Simulation summary

formula  symmetry  system  method  result
Cu2NiSiO5  C2/m  -  r²SCAN+U with the gap of HSE06, with independent particles  optical constant k of the film at 248 nm 0.38; Re(ñ) of the film at 248 nm 1.91
Al1 Cu1 Mg2 Se4  Pmn21  -  r²SCAN  density 3.95 g/cc; decomposition energy (negative if stable) 17 meV atom⁻¹; cohesion energy 3.72 eV atom⁻¹
Mn2CrSbO6  P21/c  -  Meep, on r²SCAN+U with the gap of HSE06  wire-grid polarisation extinction ratio for 248 nm light 5.5 dB; WGP transmission T (λ = 248 nm) 82 %
C4 K1 La1 N8 Si1  P21212  -  a fit to the RPA's screening (on r²SCAN's bands)  screening parameter μ 1.26 Å⁻¹
Mg2 Sb2 Sr1  P-3m1  temperature: 300, mass of: Mg, mass: 65.4  Boltzmann equation in the hybrid HSE06, with Mg's mass set to 65.4  direction-averaged lattice thermal conductivity κ_lat at 300 K from the HSE06 phonon BTE with one element's atomic mass altered 3.92 W m⁻¹ K⁻¹; κL along the highest-κL direction with one element's mass modified (BTE, HSE06, 300 K) 4.14 W m⁻¹ K⁻¹; HSE06 Boltzmann-transport lattice thermal conductivity κl along the poorest-conducting direction at 300 K after mass substitution on one element 3.48 W m⁻¹ K⁻¹; κL,max/κL,min at 300 K (HSE06 phonon BTE, mass of one element altered) 1.19; HSE06-BTE mean phonon thermal conductivity κph at 300 K with no isotope disorder and the mass of one element substituted 3.98 W m⁻¹ K⁻¹; mean relative phonon linewidth at 300 K (BTE, HSE06, one element's mass changed) 1.05 %
Au2 Ba1 Pd3  P6/mmm  (10-11) surface  r²SCAN  surface energy γ 1.23 J/m2
In3 O6 V1  R-3  -  r²SCAN  bulk modulus 176 GPa
Ca1 O4 Ru1  P-1  -  r²SCAN  G-modulus 40 GPa; Young modulus 105 GPa